First-principles data

With r²SCAN with a full core hole, we obtain for an O atom (neighbours Ga at 1.79 Å (which has 4 O), Ga at 1.79 Å (4 O)) in Ga2O3 in the amorphous phase (melt-quench model no. 2, without defects, 1 eV smearing, energy calibration from the experimental ZnO peak position) (remark: such values missed their lab check; a learned potential made the glass) an onset energy of the oxygen K-edge NEXAFS spectrum at the 0.25 Mb level of 531.96 eV, an intensity-weighted mean energy of the O K-edge absorption (528–548 eV) of 538.87 eV, a position of the 1st of 3 absorption peaks at the O K edge of 534.0 eV, an O K-edge photoabsorption peak location (no. 2 of 3) of 539.0 eV and an O K-edge photoabsorption peak location (no. 3 of 3) of 543.3 eV.
With HSE06 on r²SCAN geometries, we obtain for an O atom (bonded to 2 In and 1 Zn at 1.97 to 2.15 Å) in amorphous In-Ga-Zn-O (In:Ga:Zn = 1:3:6) (defect-free, melt-quenched sample 4) (remark: such values missed their lab check; a learned potential made the glass) a ¹⁷O quadrupole coupling C_Q (eQV_zz/h) of -2.97 MHz.
With DFT-HSE06, we obtain for Fe on Ga's site in InGaZnO4 [P2/m] (Ga and Zn ordered in rows, charge +1, spin 2, about Cs symmetry, nucleus: O with 1 Fe at 1.83 Å and 2 Zn at 2.00 Å, 1.83 Å from the atom with the most spin) an isotropic hyperfine interaction with the oxygen-17 nucleus of -12.8 MHz, a ¹⁷O dipolar hyperfine coupling T (A∥ = a_iso + 2T) of 1.07 MHz, an integrated spin magnetization in the atom's Voronoi volume of 0.155 electrons, a s-orbital spin population in the atom's PAW sphere of 0.006 electrons and a p contribution to the site's PAW-sphere spin magnetisation of 0.122 electrons.
Calculations on c-[C(C(CH)(CH3))CHCHC(CH2)CHCH]* → c-[C(C(C)(CH3))CHCHC(CH2)CHCH]* + H* on Ru(0001) with harmonic transition-state theory on RPBE//rev-vdW-DF2 yield a log10 kf(200 °C) in s⁻¹ of 11.3, a log10 kf(300 °C) in s⁻¹ of 11.6, a log10 kf(400 °C) in s⁻¹ of 11.9 and a 300 °C reverse rate constant per site at unit coverages, log10(k/s⁻¹) of 7.8.
With optB88-vdW on rev-vdW-DF2 geometries, we obtain for an ordered monolayer of the phosphonic acid C10H6F17O3P (R-PO(OH)2 → RPO3H* + ½ H2, R = 1H,1H,2H,2H-perfluorodecyl) on clean Cu(100) (2.25 molecules/nm², 1 per cell) (remark: this kind of calculation missed its lab check; such changes were mostly too negative; noisy by about 0.05 eV) a ΔΦ of -0.57 eV.
With r²SCAN+rVV10, we obtain for monoclinic P21/c HfO2 doped with 25% Ge on the cation sites (no applied stress, one SQS realization with cell contents Hf24Ge8O64) (remark: not checked against measurements; the monoclinic phase is strongly distorted) a mean high-frequency relative permittivity of 4.52.
With LAK on r²SCAN geometries, we obtain for an O atom (bonded to 1 In, 1 Ga and 2 Zn; 3.08 Å from the defect) at an O vacancy holding one H (charge -1; as H on metal; the missing O was bonded to 1 In and 3 Zn; nearest metals Zn at 1.6 Å, Zn at 1.8 Å, In at 2.0 Å, Zn at 2.2 Å and Zn at 3.1 Å) in amorphous In-Ga-Zn-O (In:Ga:Zn = 5:1:6) (remark: such values missed their lab check; a learned potential made the glass; it may ionize in a larger cell; metals trap two of the electrons, and in HSE06 such forms are almost never as stable as charge +1) a ¹⁷O quadrupole coupling C_Q (eQV_zz/h) of -3.62 MHz.
With DFT-r2SCAN, we obtain for Ga segregated at the Σ7 (321)[-111] symmetric tilt grain boundary in fcc Al (one solute per 1.19 nm² of boundary area) (remark: this method missed its lab check) a segregation energy at the most stable site, relative to a substitutional site in bulk Al (negative = favorable segregation) of -0.29 eV.
Calculations on gaseous WCp(NO)⁻ (quartet, anion of: (cyclopentadienyl)(nitrosyl)tungsten) with PBE0-D3(BJ)//ωB97X-D3(BJ) yield an electronic energy of the doublet relative to the quartet of 0.26 eV.
With one-shot HSE06 on r²SCAN+rVV10 orbitals and geometries, we obtain for a free-standing (010) film of 4 cation layers cut from antipolar orthorhombic (Pbca) Hf0.5Zr0.5O2 (indexed on a 10.0 × 5.2 × 5.1 Å cell, Hf and Zr in alternate planes, bare) (remark: not checked against measurements; the k-mesh can miss a band edge) an electron affinity (EA) based on the bulk conduction band edge, averaged over the top and bottom surfaces of 4.06 eV.
With HSE06 (partly with r²SCAN force constants) + T-matrix and Boltzmann transport, we obtain for Fe at an interstitial site in BN [F-43m] (defects of charge +2, ignoring scattering from mobile carriers) (remark: the same calculation in r2SCAN missed its lab check on dopants that give free carriers; the defect's scattering is probably a little low; rough, as it's largely extrapolated to long waves; from a small supercell, whose images affect the defect strongly; rough, as a distortion around the defect is nearly unstable) a κL at 300 K with 1 × 10²¹ defects/cm³ of 42.5 W/(m·K).
With PBE0-D3(BJ)/SMD//B3LYP-D4 with 12 explicit outer waters, we obtain for the aqueous half-reaction [Ni(H2O)6]³⁺ + e⁻ ⇌ [Ni(H2O)6]²⁺ (remark: the method's mean absolute error on like measurements is 0.19 V) a standard reduction potential E° versus the standard hydrogen electrode of 2.73 V.
With rev-vdW-DF2//r²SCAN+rVV10, we obtain for the reaction Sc* + 3 F* + 2 HBr(g) → Sc vacancy + ScFBr2(g) + 2 HF(g) at a top Sc atom (originally bonded to 5 F) on fivefold site on the (100) surface of ScF3 (simulation cell with a 1.62 nm² cross-section parallel to the surface) (remark: r2SCAN+rVV10 missed its lab check on which materials etch; the vacancy's form may be peculiar to r2SCAN+rVV10) a ΔE_overall per atom removed of 5.34 eV.
With ωB97M-V/SMD//B3LYP-D4, we obtain for the intermediate in the aqueous cleavage of the Si-O bond of Si(OSiH3)2(CH3)-OSiH3 (a cluster model of a low-k organosilicate) by F⁻ (3 further explicit waters, etchant at 1 mol/L, associative path; at this point: adduct) a bond order (Wiberg) of the Si–O linkage to the departing fragment of 0.48, an IAO atomic charge at the Si centre of 1.80 e, an IAO charge on the leaving O of -1.01 e and a Wiberg bond index (WBI) for the new Si-F bond of 0.46.
Calculations on the gas-phase dissociative electron attachment e⁻ + Ir(allyl)(CO)2 → Ir(CO)2⁻ + allyl with r²SCAN-D4//ωB97X-D3(BJ) (remark: not checked against measurements) yield a reaction threshold energy from thermochemistry at 0 K of 1.15 eV.
Calculations on the gas-phase reaction HN(CH3)2 → CH3NHCH2 + H with a collision-limit estimate on CCSD(T)//PBE0-D3(BJ) with Lindemann falloff (remark: not checked against measurements) yield a log10(k_max / s⁻¹) at 300 °C in 100 Pa N2, with k_max an upper bound on the rate constant of -17.9.
Calculations on the intermediate in the aqueous cleavage of the Sn-O bond of Sn(OH)3-OZn(OH)(H2O)2 (a cluster model of an oxide of In, Ga, Zn or Sn, such as IGZO or ITO) by F⁻ (3 further explicit waters, etchant at 1 mol/L, a path on which the metal first binds the new group; at this point: with the bond whole and a new group other than water on the metal) with B3LYP-D4/C-PCM yield a distance between the central Sn and the leaving O of 2.129 Å, an internuclear separation R(Sn–F) of the new bond of 2.048 Å and an angle θ between the newly formed bond and the bond to the leaving group (LG) of 87 °.
With r²SCAN+rVV10 with PBEsol's Born charges and ε∞, we obtain for In-doped rutile TiO2 with 1 In replacing Ti and 1 interstitial Li per 8 formula units (lowest-energy configuration found, relaxed to zero stress, space group P1, ideal rutile axes with a ≤ b, single domain at 0 K and constant strain) (remark: this method missed its lab check; functionals disagree on how polar it is; the cell is polar, so this may be a frozen ferroelectric's response; undoped rutile TiO2 comes out much too soft) an effective dielectric constant along the c axis over a ±1 MV/cm field range of 101, a ΔPc at 1 MV/cm (E ∥ c, stiffer sense) of 7.88 μC cm⁻², a capacitive energy density on charging to 1 MV/cm along +c or −c, whichever is dielectrically stiffer of 3.81 J/cm³, a P(1 MV/cm) − P(0) along c in the softer sense of 9.84 μC cm⁻² and a volumetric energy density stored on charging to 1 MV/cm along c with the softer bias polarity of 5.11 J/cm³.
With DFT (LDA), we obtain for polar orthorhombic ZrO2 with Ce substituting for 6.25% of the cations (in-plane cell vectors of the polar phase's (111) plane scaled by +3% biaxial strain, own orientation of lowest energy, one special quasi-random Zr30Ce2O64 cell) (remark: not checked against measurements) a smallest pseudocubic lattice constant of 5.107 Å, a second-longest pseudocubic lattice parameter of 5.110 Å and a longest pseudocubic axis of 5.289 Å.
With r²SCAN+rVV10, we obtain for m-ZrO2(-111), initially bare, θ(HBr) = 1.5 nm⁻² (simulation cell with a 1.33 nm² cross-section parallel to the surface) (remark: from a provisional projection) a mean ICOHP of the intact Zr–O back bonds before modification, for surface Zr bonded to 1 Br of the added atoms of -4.45 eV and a bond-averaged ICOHP for intact back bonds from surface Zr with 1 added Br to neighboring O, after modification of -3.98 eV.
Calculations on [B(OH)4]- in aqueous media (singlet, tetrahedral structure) with ωB97M-V/SMD//B3LYP-D4 with 12 explicit outer waters yield an average net IAO charge on all outer waters combined of -0.36 e.
Calculations on O vacancy with 2 added H atoms near the amorphous HfO2/amorphous InGa3Zn2O8 interface (d_int = 6.3 Å (in a-InGa3Zn2O8, from interface #1)) with DFT-r2SCAN (remark: one site in one model; a nearby site is lower; a lower state of another sort isn't counted; a lower structure may be missing; the passivant doesn't stay bonded at the defect; the defect moves or rebonds away from this site; includes a wider rearrangement of the stack; not checked against measurements) yield an E_bind(2 H) referenced to free atoms, positive for binding, at EF = EV of a-InGa3Zn2O8 of 9.41 eV and an energy required to remove 2 H as free atoms, with EF at the mid-gap of amorphous InGa3Zn2O8 of 7.70 eV.
Calculations on the third transition state in the aqueous cleavage of the Si-O bond of Si(CH=CH2)(OH)2-OSiH3 (a cluster model of a low-k film or a silane's monolayer) by H3PO4 (3 further explicit waters, etchant at 1 mol/L, associative path; at this point: Si-O breaks) with B3LYP-D4/C-PCM yield a distance between the central Si and the leaving O of 2.295 Å and an imaginary frequency (absolute value) of 57 cm⁻¹.
With RPBE//rev-vdW-DF2, we obtain for the reaction Al(Me-amd)(CH3)2* → Al(Me-amd)(CH3)* + CH3* on Al-terminated RuAl(100) (Me-amd: N,N'-dimethylacetamidinate) a reaction barrier measured from the adsorbed reactant of 0.57 eV and a TS energy vs. gas-phase reactant of 0.61 eV.
Calculations on an intermediate of the gas-phase ligand exchange Mo(CH2CHCH2)Cp(CO)2 + AlH3 → MoH(CH2CHCH2)(CO)2 + AlH2Cp (S = 0, new bonds formed and old bonds not yet broken) with ωB97M-V//ωB97X-D3(BJ) (remark: not checked against measurements) yield an enthalpy change from the free reactants at 298 K of -25.3 kJ mol⁻¹.
With rev-vdW-DF2, we obtain for Pd in place of one Ir atom 4.4 Å below the Ir(111) surface a Pd z-coordinate relative to the top atoms of the clean slab (positive towards vacuum) of -4.40 Å, a distance of Pd from the ideal lattice position of 0.01 Å, a shortest d(Pd–Ir) of 2.75 Å, a Bader net atomic charge Q(Pd) of 0.01 e and a maximum host-atom displacement of 0.02 Å.
With rev-vdW-DF2, we obtain for AlCl2I(ads) → AlClI(ads) + Cl(ads) on RhAl(110) with mixed Al/Rh termination (remark: the saddle has no imaginary mode on a rigid slab) a length of the breaking Al-Cl bond in the transition state of 3.23 Å, a net QTAIM charge on the adsorbate in the transition state of -0.05 e and a zero-point vibrational energy correction to the forward reaction barrier of 0.00 eV.
Calculations on B at an interstitial site in Ti [P6_3/mmc] (energetically preferred site, B with 6 neighboring Ti) with DFT-r2SCAN yield a shortest B-Ti interatomic distance of 2.16 Å and a distance between the B atom and the closest Ti site of the perfect lattice of 2.05 Å.
With DFT-r2SCAN, we obtain for TiSi2 (Strukturbericht C54), (113) twin boundary, P on Ti site (occupying the Ti site 4.2 Å away from the GB plane, solute areal density 1/(0.72 nm²), shortest axis a, longest axis c) (remark: not checked against measurements) a bulk-to-segregation-site energy difference for the solute, substitutional in bulk TiSi2 as reference (negative = exothermic segregation) of -0.86 eV.
With HSE06 on r²SCAN geometries, we obtain for an O atom (bonded to 1 In, 1 Ga and 1 Zn; 2.82 Å from the defect) at an O vacancy holding one H (charge -1; as H on metal; the missing O was bonded to 3 Ga; nearest metals Ga at 1.5 Å, Ga at 1.6 Å, Ga at 2.1 Å, Ga at 2.7 Å and Ga at 3.4 Å) in amorphous In-Ga-Zn-O (In:Ga:Zn = 1:4:1) (remark: such values missed their lab check; a learned potential made the glass; metals trap two of the electrons, and in HSE06 such forms are almost never as stable as charge +1) a ¹⁷O quadrupole coupling C_Q (eQV_zz/h) of 4.47 MHz.
Calculations on an O atom (neighbours In at 2.07 Å (which has 5 O), In at 2.10 Å (5 O), In at 2.24 Å (6 O), In at 2.33 Å (6 O)) in amorphous In-Ga-Zn oxide (In:Ga:Zn = 3:1:1) (defect-free, quenched sample 1) with LAK ΔSCF on r²SCAN geometries (remark: not checked against measurements; a learned potential made the glass) yield an O 1s BE shift vs. mean O BE of the defect-free film of 0.03 eV.
Calculations on F on O's site in amorphous In-Ga-Zn oxide (In:Ga:Zn = 2:1:1) (at an O site originally bonded to Ga at 1.87 Å, In at 2.10 Å, In at 2.25 Å) with HSE06 (relaxed in HSE06) (remark: a learned potential made the glass; not checked against measurements; one site in one model) yield a reaction energy for filling the oxygen vacancy with ½F2 (charge state 0 → +1, Fermi level at the CBM, negative if favorable) of -4.59 eV and a reaction energy for filling the oxygen vacancy with ½F2 (charge state +2 → +1, Fermi level at the CBM, negative if favorable) of -4.39 eV.